DFT results

BiNbS₂Se₂ (Pm), 2D sheet, 1 layer thick | PBE+D3(BJ) | formation enthalpy -0.5 eV per atom
BiSbO4 (Cmmm) | PBE+D4 (remark: doubtful: it includes the strain energy of another functional's geometry) | formation enthalpy -1.2 eV per atom
InAlAsP (Cm) | r²SCAN+D3(BJ) (remark: doubtful: it includes the strain energy of another functional's geometry) | formation enthalpy -0.5 eV per atom
TaTiCo6Al4 (Pmm2) | MACE-MPA-0 (machine-learned potential) | formation enthalpy -0.5 eV per atom
HfWN₂ (P-6m2) | DFT (PBEsol) (remark: doubtful: it includes the strain energy of another functional's geometry) | formation enthalpy -1.3 eV per atom
BiAsSb2S6 (Cm) | PET-OMat-S+D3(BJ) (machine-learned potential) | formation enthalpy -0.3 eV per atom
Ga₂AlAs₂Sb (Imm2) | LAK (remark: doubtful: it includes the strain energy of another functional's geometry) | formation enthalpy -0.4 eV per atom
VF₄ (P2₁/c) | DFT-LDA (remark: doubtful: it includes the strain energy of another functional's geometry) | formation enthalpy -3.0 eV per atom [measured: formation enthalpy = -335.4 kcal/mol (298 K)]
BiSbI₆ (R-3) | AM05 (remark: doubtful: it includes the strain energy of another functional's geometry) | formation enthalpy -0.7 eV per atom
Nb₃VN₄ (P-6m2) | MACE-MPA-0 (machine-learned potential) | formation enthalpy -1.0 eV per atom
Sr₂HfZrS₆ (I4/m) | DFT-LDA | formation enthalpy -1.9 eV per atom
ordered NbAs₀.₅P₀.₅ (Imm2) | WC (remark: doubtful: it includes the strain energy of another functional's geometry) | formation enthalpy -0.9 eV per atom
Al₆In₂Te₂Se₃S₃ (P3m1) | PBE+D3(BJ)+SOC | formation enthalpy -0.5 eV per atom
NbW₃TeS₃Se₄, 2D sheet | DFT-LDA (remark: doubtful: it includes the strain energy of another functional's geometry) | formation enthalpy -0.7 eV per atom
PtInGa (F-43m) | PET-OMat-S (machine-learned potential) | formation enthalpy -0.5 eV per atom
Ni7Ag (Fm-3m) | SevenNet-l3i5 (machine-learned potential) | formation enthalpy 0.2 eV per atom